DFT results

When the reaction O-WF5* + HCOOH → O-WF4(O2CH)* + HF (co-reactant's ligand exchange; following O-H* + WF6 → O-WF5* + HF; the grafted W is bonded to one O of the surface) on α-cristobalite SiO2(101) with a single-silanol surface concentration of 4.9 × 10¹⁴ cm⁻² (in-plane supercell area of 1.63 nm²) is calculated with r2SCAN+rVV10 (remark: charges from the smooth valence density), the Bader charge on the reacting W atom in the transition state is 3.35 e, the Bader charge on the reacting F atom in the transition state is -0.80 e and the Bader charge on the reacting H atom in the transition state is 0.75 e.